We ran LDA + Kubo-Greenwood on PBEsol geometries on Pd lattice sites left vacant at random in Pd2Si in P-62m (5.8 per 100 lattice sites, or 9% of the Pd sites, atoms at rest, averaged over directions) (remark: not checked against measurements; the extrapolation to zero broadening is over 20% unsure; part may come from the host's own distortion; a cell changed shape, which a film might not allow) and found that its residual resistivity is 42.1 μΩ cm and its residual resistivity per defect concentration is 7.2 μΩ cm per % of sites.

When gaseous Mg(OAc)2 (name: bis(acetato)magnesium) is calculated with r2SCAN-D4//ωB97X-D3(BJ) (remark: not checked against measurements; the ion is at best metastable), the adiabatic electron affinity is 0.01 eV and the anion vertical detachment energy is 0.87 eV.

We ran r2SCAN on r2SCAN+rVV10 geometries on an O atom (bonded to C and Si, and to Mo of the surface) of intact adsorbed SiMe3(OEt) on clean Mo(110) surface (coverage 0.89 per nm²) and found that its Bader charge of O (ground state) is -1.39 e, its Bader charge of O (with the core hole, counting its charge) is -0.83 e and its adsorbate's gain of Bader electrons with the core hole (which overstates the charge transfer) is 0.36.

We ran DFT-PBEsol on Zn substituting for Sc at the Σ5 (210)[001] symmetric tilt grain boundary in L1_2-Al3Sc (one solute atom per 1.12 nm²) (remark: not checked against measurements) and found that its Rice-Wang change in the work of separation per solute atom (negative if embrittling) (solute left where the cleavage finds it) is 0.05 eV.

We ran r2SCAN-D4//PBE0-D3(BJ) on the gas-phase reaction IrCp(chd) → Ir(chd) + Cp (chd: 1,3-cyclohexadiene) (remark: not checked against measurements) and found that its bond dissociation enthalpy at 298 K is 496.8 kJ/mol.

We ran r2SCAN+rVV10//rev-vdW-DF2 on the reaction MoO(OH)Cl* → MoOCl* + OH* on Mo/N-terminated β-Mo2N(001) (remark: the same calculation in rev-vdW-DF2 missed its lab check) and found that its activation barrier from the adsorbed reactant is 0.65 eV.

When NO adsorbed on the Al-terminated θ-CuAl2(001) surface is calculated with rev-vdW-DF2 (remark: this method missed its lab check on binding energies; some starts fell apart, so it may be short-lived), the harmonic free energy of adsorption at 10 Pa (200 °C) is -2.10 eV, the harmonic free energy of adsorption at 10 Pa (300 °C) is -1.84 eV and the harmonic free energy of adsorption at 10 Pa (400 °C) is -1.59 eV.

When interstitial oxygen (O_i) in zinc blende AlSb (charge -2, no free-carrier scattering, 1e20 defects/cm³, 300 K, relaxation-time approximation) is calculated with r2SCAN + T-matrix and Boltzmann transport (remark: this method missed its lab check on dopants that give free carriers; the defect's scattering is probably a little low), the phonon frequency (below which 50% of the heat is carried) is 0.92 THz and the phonon mean free path (below which 50% of the heat is carried) is 550 nm.

We ran HSE06 on r2SCAN geometries on an O atom (bonded to 2 In and 1 Ga; 2.58 Å from the defect) at interstitial H (charge +1; as a hydroxyl; nearest metals Ga at 2.4 Å, Ga at 2.5 Å, In at 2.5 Å, In at 2.6 Å and Ga at 3.1 Å) in indium gallium oxide (amorphous, 1 In per 1 Ga) (remark: such values missed their lab check; a learned potential made the glass) and found that its quadrupole coupling C_Q of ¹⁷O is 5.32 MHz.

We ran r2SCAN+rVV10//rev-vdW-DF2 on the sublimation Cu2(C9H18N2)2(OtBu)2(s) → Cu2(C9H18N2)2(OtBu)2(g) (C9H18N2 has SMILES CC(C)N1[C-]=[N+](C(C)C)CC1) (molecular crystal, space group P21/c, 2 formula units per primitive cell) (remark: the same calculation in rev-vdW-DF2 missed its lab check on differences between like compounds) and found that its static sublimation energy (no vibrations) is 187.8 kJ/mol and its sublimation enthalpy at 298 K (estimated as the static energy minus 2RT) is 182.9 kJ/mol.

When an Al atom (bonded to 3 C, and to O of the surface) of intact adsorbed AlEt3 on silanol-terminated SiO2 (α-cristobalite, (101) face) with 4.9 single ≡Si–OH sites per nm² (coverage 0.61 per nm²) is calculated with r2SCAN ΔSCF on r2SCAN+rVV10 geometries (remark: its lab check passed, but had no case like this; its calibration, in a metal, may not carry over), the core-level Al 2p3/2 binding energy (from the vacuum level of the adsorbate-free surface, calibrated to one measured line) is 77.53 eV.

When titanium on the silicon site (Ti_Si) in C54-Si2Ti is calculated with RPBE (remark: not checked against measurements), the lowest principal value of the elastic dipole (positive if it expands the crystal) is 1.2 eV, the middle principal value of the elastic dipole (positive if it expands the crystal) is 4.0 eV and the highest principal value of the elastic dipole (positive if it expands the crystal) is 11.7 eV.

When the reaction Zn* + F* + Ga(NMe2)3(g) → Zn(NMe2)* + GaF(NMe2)2(g) at a top Zn atom (originally bonded to 4 F and 1 O) on fluorinated w-ZnO(10-10) (11.9 F/nm²) (1.34 nm² cell) is calculated with RPBE//r2SCAN+rVV10 (remark: not checked against measurements; the surface is metastable, as it has a lower form), the reaction energy of the ligand's uptake is -0.08 eV.

We ran r2SCAN on PBEsol geometries on oxygen atoms inserted at random interstitial positions in Cu in Fm-3m (2.9 per 100 lattice sites) and found that its rough share of the projected density of states at the Fermi level (on Cu) is 98 % and its rough share of the projected density of states at the Fermi level (on O) is 2 %.

We ran rev-vdW-DF2 on the reaction Ru(Me-amd)2(CO)2* + H* → Ru(Me-amd)(CO)2* + HMe-amd* on Al-terminated RuAl(100) (HMe-amd: N,N'-dimethylacetamidine, Me-amd: N,N'-dimethylacetamidinate) (remark: this method puts whole depositions too far uphill) and found that its reaction energy (each species adsorbed separately) is -2.97 eV.

We ran r2SCAN+rVV10 on bis(2,4-dimethylpentadienyl)ruthenium adsorbed on a full inhibitor layer of acetic acid (bound by AcOH + NH2* → C2H3O2* + NH3; 4.3 per nm²), less one molecule per cell, on amorphous Si3N4 with 4.3 NH2 and 4.3 NH per nm² (1.16 nm² cell) (remark: not checked against measurements; one patch of a glass that a learned potential made; the slab has a lower form) and found that its molecular adsorption energy (negative if bound) is -0.89 eV.